First-principles data

## KTa(PO4)2 [C2/m]
r2SCAN+rVV10 results
theoretical density: 3.93 g/cm³
energy relative to the most stable decomposition products: -5 meV atom⁻¹
atomization energy per atom: 5.96 eV/atom

## PtCu₅Al₂ [P4̄m2]
DFT (r2SCAN) results
theoretical density: 9.36 g/cm³
energy relative to the most stable decomposition products: 48 meV atom⁻¹
atomization energy per atom: 4.38 eV/atom
N(E_F): 0.30 per eV per atom

## Fe3Pt4Al [P4/mmm]
DFT (r2SCAN) results
theoretical density: 14.41 g/cm³
energy relative to the most stable decomposition products: 16 meV atom⁻¹
atomization energy per atom: 5.56 eV/atom
N(E_F): 0.45 per eV per atom

## MnCoP [Pnma]
DFT (r2SCAN) results
theoretical density: 7.10 g/cm³
energy relative to the most stable decomposition products: -103 meV atom⁻¹
atomization energy per atom: 4.41 eV/atom
N(E_F): 0.29 per eV per atom

## tetragonal BaNi₂As₂
DFT (r2SCAN) results
theoretical density: 6.70 g/cm³
energy relative to the most stable decomposition products: -7 meV atom⁻¹
atomization energy per atom: 4.15 eV/atom
N(E_F): 0.70 per eV per atom

## SmMnSbO [P4/nmm]
DFT (r2SCAN) results
theoretical density: 7.01 g/cm³
energy relative to the most stable decomposition products: -62 meV atom⁻¹

## anti-CdCl2-type Y₂C
r2SCAN+rVV10 results
theoretical density: 4.57 g/cm³
energy relative to the most stable decomposition products: -66 meV atom⁻¹
atomization energy per atom: 5.90 eV/atom
N(E_F): 0.41 per eV per atom

## MgTi₄N₂ [Cmcm]
DFT (r2SCAN) results
theoretical density: 4.44 g/cm³
energy relative to the most stable decomposition products: 225 meV atom⁻¹
atomization energy per atom: 5.31 eV/atom
N(E_F): 0.39 per eV per atom

## SrZrTe₃ [Pnma]
r2SCAN+rVV10 results
theoretical density: 5.84 g/cm³
energy relative to the most stable decomposition products: 57 meV atom⁻¹
atomization energy per atom: 4.48 eV/atom
N(E_F): 0.05 per eV per atom

## Fe₈Ni [C2/m]
DFT (r2SCAN) results
theoretical density: 8.03 g/cm³
energy relative to the most stable decomposition products: -4 meV atom⁻¹
atomization energy per atom: 4.71 eV/atom
N(E_F): 0.35 per eV per atom

## Ta₂MoS₆ [P6₃/m]
r2SCAN+rVV10 results
theoretical density: 6.35 g/cm³
energy relative to the most stable decomposition products: 16 meV atom⁻¹
atomization energy per atom: 5.69 eV/atom
N(E_F): 0.44 per eV per atom

## CeRu4Sb12 [Im-3]
DFT (PBEsol) results
theoretical density: 8.42 g/cm³

## CoNi [Pmma]
DFT (r2SCAN) results
theoretical density: 9.19 g/cm³
energy relative to the most stable decomposition products: -9 meV atom⁻¹
atomization energy per atom: 4.71 eV/atom
N(E_F): 0.55 per eV per atom

## Ba₃P₄ [Fdd2]
r2SCAN+rVV10 results
theoretical density: 4.26 g/cm³
energy relative to the most stable decomposition products: -36 meV atom⁻¹
atomization energy per atom: 4.17 eV/atom

## CrIn₃₁P₃₂ [Cmm2]
r2SCAN+rVV10 results
theoretical density: 4.72 g/cm³
energy relative to the most stable decomposition products: 26 meV atom⁻¹
atomization energy per atom: 3.45 eV/atom

## Ni₂TiO₄ [Fd3̄m]
r2SCAN+U results
theoretical density: 5.23 g/cm³
energy relative to the most stable decomposition products: 3 meV atom⁻¹

## Hg₃BeSe₄ [I4̄2m]
DFT (r2SCAN) results
theoretical density: 7.47 g/cm³
energy relative to the most stable decomposition products: 29 meV atom⁻¹
atomization energy per atom: 2.31 eV/atom

## MgNi₆Si₄ [R3̄m]
DFT (r2SCAN) results
theoretical density: 6.32 g/cm³
energy relative to the most stable decomposition products: 98 meV atom⁻¹
atomization energy per atom: 4.80 eV/atom
N(E_F): 0.46 per eV per atom

## Ca₁₆Sn₁₅PO₄₈ [P1̄]
r2SCANh results
theoretical density: 5.50 g/cm³
energy relative to the most stable decomposition products: 68 meV atom⁻¹

## bixbyite Dy₂O₃, no spin
r2SCAN+U results
theoretical density: 8.33 g/cm³
experiment: Dy2O3 (Ia-3): density = 8.16 g/cm³

## V2Rh5Si [Pbam]
DFT (r2SCAN) results
theoretical density: 10.03 g/cm³
energy relative to the most stable decomposition products: -16 meV atom⁻¹
atomization energy per atom: 5.75 eV/atom
N(E_F): 0.76 per eV per atom

## Th₃Ni₃Ge₄ [I4̄3d]
DFT (r2SCAN) results
theoretical density: 9.75 g/cm³
energy relative to the most stable decomposition products: 114 meV atom⁻¹
atomization energy per atom: 5.42 eV/atom
N(E_F): 1.29 per eV per atom

## Ni2V4O9 [Cc]
DFT (r2SCAN) results
theoretical density: 5.31 g/cm³
energy relative to the most stable decomposition products: 27 meV atom⁻¹
atomization energy per atom: 5.83 eV/atom

## A15 Nb₃Sn [Pm3̄n]
DFT (r2SCAN) results
theoretical density: 8.84 g/cm³
energy relative to the most stable decomposition products: -69 meV atom⁻¹
atomization energy per atom: 5.87 eV/atom
N(E_F): 1.38 per eV per atom
experiment: density = 8.95 g/cm³ (Cr3Si type)